compound, space group, case, theory, result, experiment
RbGaSe2, I-42d, start: r²SCAN, G0W0 from r2SCAN, minimum direct gap from r²SCAN-based G₀W₀ 3.21 eV; r2SCAN-based G0W0 direct–fundamental gap difference 0.00 eV, -
As2SeS2, Cmc21, -, HISS, calculated electronic band gap at the HISS level 2.40 eV; calculated HISS minimum direct gap minus fundamental gap 0.37 eV, "As2SeS2 (amorphous): optical gap = 1.79 eV (298 K, glass; edge at 15% transmission, 0.178 cm thick (absorption about 8 cm-1), optical transmission)"
K2NiPdF6, R32, -, r2SCAN+U, density 4.20 g/cm^3; decomposition energy (negative if stable) 6 meV/atom, -
LiFe(AsO4)(OH), P-1, -, r2SCAN+rVV10, density 3.94 g/cm^3; decomposition energy (negative if stable) -6 meV/atom; cohesive energy Ec 4.56 eV/atom, -
Li12Sr4La, P-6m2, -, r2SCAN meta-GGA, magnetization M 0.00 μ_B/atom, -
Ir3Si, I4/mcm, compare: mixture, RPBE, GGA-RPBE atomic volume 14.16 A^3/atom; formation energy computed using the RPBE functional -0.364 eV/atom, formation enthalpy = -36.7 kcal/mol (298 K)
ordered CoI1.5Cl0.5, C2, -, r2SCAN+rVV10, max. atomic moment 2.36 Bohr magnetons; saturation magnetization 0.00 T; energy by which FM order is favored over the best competing order -48 meV per magnetic atom, -
Cd2Sb2O7, Fd-3m, -, r2SCAN meta-GGA, cell volume per atom 12.4 A^3/atom, -
P2NHF4, C2/c, -, r2SCAN+D4, density 2.16 g/cm^3; decomposition energy (negative if stable) 140 meV/atom, -
KNa2BiF6, Pmn21, -, "a learned potential, on a structure that the potential relaxed and DFT didn't", "mean atomic volume of the structure optimised with a machine-learned potential and not with DFT 13.47 A^3/atom; E_f (MLIP energy and geometry, not DFT-relaxed) -2.717 eV/atom; MLIP energy above competing phases (MLIP-relaxed structure, no DFT relaxation) 55 meV/atom", -
NaCuGe2O6, Cm, -, r2SCAN+rVV10, formation enthalpy -1.58 eV/atom, -
Mn2Se2S, C2/m, transition: Curie, "r2SCAN linear response, Monte Carlo", linear-response Curie temperature TC 492 K, -
CsFeNbSe4, I-4, -, r2SCAN meta-GGA, energy by which FM order is favored over the best competing order -7 meV per magnetic atom, -
Sr2RuTcO6, Cmcm, -, r2SCAN meta-GGA, largest altermagnetic band splitting 0.07 eV; average AM spin splitting 0.013 eV; energy by which the lowest altermagnetic ordering is favored over its best non-AM competitor 27.1 meV per magnetic atom, -
RbTiBr3, P63/mmc, -, r2SCAN meta-GGA, density 3.97 g/cm^3; cohesive energy Ec 3.54 eV/atom, -
LuSc2Hf6, C2/m, -, r2SCAN meta-GGA, calculated band gap 0.00 eV, -